According to LAK + Boltzmann transport with a constant mean free path, orthorhombic Nb2C [Pnma] (r2SCAN-optimized geometry with lattice parameters b < c < a) (remark: the same calculation in r2SCAN missed its lab check) has a low-field ordinary Hall constant at 295 K for a field applied along the a direction (positive if hole-like) of -12.6 ×10⁻¹⁰ m³/C, an ordinary Hall coefficient for B ∥ b and ω_cτ ≪ 1 at 295 K (R_H < 0 for electrons) of -19.9 ×10⁻¹⁰ m³/C, an ordinary part of the weak-field Hall coefficient at 295 K for H//c (R_H < 0 if electron-like) of -10.1 ×10⁻¹⁰ m³/C and a direction-averaged ordinary low-field Hall coefficient R_H at 295 K (negative for electrons) of -14.2 ×10⁻¹⁰ m³/C.
At the r2SCAN+rVV10 level, the etch step (*Ge)3GeH + CF2(g) → (*Ge)2GeH-CF2-*Ge (CF2 inserting into the Ge-Ge back bond) on Ge(111), with one H on each top Ge atom (1.25 nm² cell) (remark: this method missed its lab check on barriers) shows a reaction barrier measured from the adsorbed initial state of 0.66 eV, a transition-state energy relative to the separated reactants of 0.51 eV, an E_a,rev of 1.50 eV and a ΔE‡_overall (maximum of E_j − E_i with state j after state i) of 0.66 eV.
At the ωB97M-V//ωB97X-D3(BJ) level, the reaction MnI(CO)2(g) + e⁻ → Mn(CO)2⁻(g) + I(g) (remark: not checked against measurements; a ground state's spin is unsure; spin-contaminated) shows a thermodynamic threshold energy at 0 K of 2.53 eV.
According to r2SCAN + a Boltzmann size-effect model, A15 Mo3Ge [Pm-3n] ((111) top surface, current in that plane and perpendicular to [10-1], single crystal with fully diffuse surfaces) (remark: not checked against measurements; its bulk resistivity comes from a calculation that missed its lab check) has a resistivity at 295 K for a film thickness of 5 nm of 23.4 μΩ-cm, a resistivity at 295 K for a film thickness of 10 nm of 19.2 μΩ-cm and a resistivity at 295 K for a film thickness of 20 nm of 17.1 μΩ-cm.
At the DLPNO-CCSD(T)/CBS//B3LYP-D4 plus ωB97M-V/SMD solvation level, the aqueous-phase reaction between H3PO4 and SiF(OH)3 giving Si(OH)3(OP(O)(OH)2) and HF (1 M undissociated species in pure water, implicit solvent only) (remark: checked against only a few measurements; the continuum hydrates HF too weakly) shows a free energy of reaction ΔG_r (T = 25 °C) of 40.9 kJ/mol.
According to ωB97M-V//r2SCAN+rVV10, the reaction N-H* + Mo(NtBu)2(NMe2)2 → N-Mo(NtBu)2(NMe2)* + HNMe2 (Mo(NtBu)2(NMe2)2 = bis(tert-butylimido)bis(dimethylamido)molybdenum) at a full inhibitor layer of acetylacetone (enol) (bound by Hacac + NH2* → C5H7O2* + NH3; 3.4 per nm²) on a-Si3N4 with 4.3 NH2/nm² and 4.3 NH/nm² (A = 1.16 nm² per cell) (remark: not checked against measurements; crowded by its periodic images; from a constrained structure, not a true saddle; its edge-sharing tetrahedra may be unusually reactive; one patch of a glass that a learned potential made; the slab has a lower form) has an energy barrier with respect to the adsorbed state of 7.24 eV.
According to ωB97M-V/C-PCM//B3LYP-D4, the cleavage of the Si–H bond in the SiGe cluster model SiH(GeH3)2–H by HF in aqueous solution (with 3 extra explicit water molecules and 1 M etchant, via a direct route with no adduct, other than the lowest route identified) (remark: this method missed its lab check) has a Gibbs free energy of activation ΔG‡ at 25 °C for the greatest climb from the reactants or any previously reached minimum of 98.6 kJ/mol.
At the detailed balance with unit sticking on r2SCAN+rVV10//rev-vdW-DF2 level, atomic I adsorbed on Al-terminated θ-CuAl2(001) (remark: the same calculation in rev-vdW-DF2 missed its lab check on binding energies) shows a desorption rate constant at 200 °C, log10(k/s⁻¹) of -17.5, a desorption rate constant at 300 °C, log10(k/s⁻¹) of -12.0 and a desorption rate constant at 400 °C, log10(k/s⁻¹) of -8.2.
According to LDA, antipolar orthorhombic ZrO2 (space group Pbca) with substitutional calcium at 3.12% of cation sites, charge-compensating vacancies at 1.56% of O sites and uncompensated vacancies at another 1.56% of O sites (unstressed, disorder represented by a single Zr31CaO62 quasirandom cell) (remark: not checked against measurements) has a shortest edge length of the pseudo-cubic unit cell of 4.988 Å, a second-longest pseudocubic lattice parameter of 5.043 Å and a pseudocubic long-axis length of 5.209 Å.
At the transition-state theory on rev-vdW-DF2//r2SCAN+rVV10 level, the reaction Mo(MeCp)(CO)2(NO) → Mo(MeCp)(CO)2(NO)* (between the inhibitors; Mo(MeCp)(CO)2(NO) = dicarbonyl(methylcyclopentadienyl)(nitrosyl)molybdenum) at a full inhibitor layer of acetylacetone (enol) (bound by Hacac → C5H7O2* + ½ H2; 3.4 per nm²), less one molecule per cell, on bare TiN(100) slab (A = 1.78 nm², P = 10 Pa) (remark: not checked against measurements; from a constrained structure, not a true saddle; the top may be a constrained point on the way into the layer; with estimated vibrations) shows a log k (base 10, k in s⁻¹) for the surface reaction from the adsorbed state at 250 °C of 4.3.
According to DD-PBE0 on r2SCAN+rVV10 geometries, anatase TiO2:Y (2 Y replacing Ti, 1 O vacancy, 16-formula-unit cell) (energetically preferred among sampled configurations, mechanically free, P1 structure) (remark: not checked against measurements; the anatase cell is probably only metastable) has a computed band-gap energy of 3.80 eV.
According to RPBE-D3//r2SCAN+rVV10, HNMe2 adsorbed on amorphous SiO2 with 4.1 OH per nm² (coverage 0.69 per nm², reacted: C2H8N (with H from the surface, unbound)) (remark: the same calculation in r2SCAN+rVV10 missed its lab check; one small patch, and a learned potential made the glass; the surface is metastable, as it has a lower form; other products may be lower) has an E_ads for reactive adsorption from the gas phase (negative if exothermic) of -1.05 eV.